RuIr2Ti4 (P-1, triclinic) by DFT-HSE06 (remark: doubtful: it includes the strain energy of another functional's geometry) -> alloy formation enthalpy from the R-3 parent compounds Ti4Ir3 and Ti4Ru3 -61.37 meV per atom